Simulation summary

Compound, Symmetry, System, Theory, Remark, Result
ordered Si1.5Ge0.5C, P3m1, at 2 gigapascals, GFN1-xTB (tight binding), doubtful: it relaxed to a cell whose proportions differ from the given one's by over 8%, electronic DOS in a window of about ±0.2 eV centered on the Fermi energy 0.113 states/eV per atom
CdTeMoO6, -, sheet, PBE0@PBE, -, E_vac − E_CBM 3.89 eV